DFT results

Formula; Symmetry; Case; experimental value; Functional; Remark; Result
Sc4TcPt11; I4/mmm; -; -; r²SCAN; -; magnetization M 0.00 μB/atom
Ti2V3CrB2C4; Amm2; -; -; r²SCAN; -; bulk modulus 271 GPa
LiInSiTe4; P2221; V_{Te}; -; the study of a defect in DD-RSH-CAM (with r²SCAN+rVV10's lattice and size correction); -; "donor ionisation energy EC − ED calculated with DD-RSH-CAM 1.82 eV; defect acceptor level above the VBM (DD-RSH-CAM) 1.81 eV; DD-RSH-CAM energy separation between the deepest anion vacancy level and the nearer band edge 0.62 eV"
orthorhombic SrSnO3; Pnma; (001) face; -; r²SCAN; -; specific surface energy 1.41 J/m²
Zn(SH)2; Fdd2; -; -; r²SCAN; no self-trapped carrier was found; self-trapping energy EST of a hole 0.00 eV
FeCr2O4; I41/amd; -; FeCr2O4 (Fd-3m): density 5.088 g/cm³; r²SCAN+U; -; "ρ_calc 5.02 g/cc; energy relative to competing phases -49 meV atom⁻¹"
CsDyS2; P63/mmc; (0001) face; -; r²SCAN+rVV10; 4f levels left out; ionization potential (IP) 1.92 eV
In6Hf3Zr6N13; P2/m; -; -; GGA-PBEsol; -; magnetization M 0.00 μB/atom
CsHf4Ge4Te4; Cmmm; -; -; r²SCAN+rVV10; -; average volume per atom 27.3 Å3/atom
La5CeTaN8; Immm; -; -; r²SCAN; -; average volume per atom 17.7 Å3/atom
K6Fe6SnSi17O48; P1; -; -; r²SCAN+U; -; average volume per atom 14.8 Å3/atom
Zn4Te3Se; P-43m; (100) surface; -; r²SCAN+rVV10; -; specific surface energy 0.58 J/m²
CsLa2AgSe4; C2/m; -; -; HSE; -; "calculated minimum direct band gap 0.90 eV; calculated band gap with SOC 0.57 eV"
Be2GaPN4; Pmn21; Be_{i}; -; r²SCAN, against HSE06's band edges; -; "donor ionisation energy (EC − ED) 2.09 eV; acceptor level above the VBM 4.86 eV; min(ET − EV, EC − ET) for the deepest defect level 2.27 eV"
Ti2AgN; P-3m1; (0001) face; -; r²SCAN; -; vacuum work function 3.92 eV
CuTi11O24; C222; -; -; r²SCAN+U; -; "ρ_calc 3.94 g/cc; energy relative to competing phases 56 meV atom⁻¹"
RhIrPt; P4/nmm; (001) face; -; r²SCAN; on (001), next to Pt; "r2SCAN H2O* dissociation barrier 1.00 eV; kinetic barrier to dissociative adsorption of H2O gas with the r2SCAN meta-GGA 0.67 eV; r2SCAN dissociative adsorption energy of H2O (adjacent fragments) -0.05 eV; TS energy for H2O bond scission calculated with the r2SCAN meta-GGA 0.67 eV"
FeRuIrGe; P21/m; (10-1) face, slab: large; -; r²SCAN; -; r²SCAN adsorption energy of F -0.48 eV
NiP2; Pnnm; -; NiP2 (C2/c): formation enthalpy -129.3 kJ/mol (298 K, relative to white phosphorus); r²SCAN; -; ΔEf -0.44 eV/atom
K28H26O; Cm; -; -; r²SCAN+rVV10; -; "ρ_calc 1.51 g/cc; energy relative to competing phases 14 meV atom⁻¹; energy of cohesion 1.97 eV/atom"
ThRu2Si2; I4/mmm; (001) face; -; r²SCAN; -; non-dissociative H2 adsorption energy with the r2SCAN functional -0.11 eV
Mn3Nb8O16; Pmna; V_{O}^{0}, O-rich; -; r²SCAN; -; formation energy 5.41 eV
La2ZrV2N6; Ccce; -; -; r²SCAN; -; average volume per atom 12.8 Å3/atom
CsCu6; P-3m1; spin-restricted; -; r²SCAN; -; average volume per atom 24.1 Å3/atom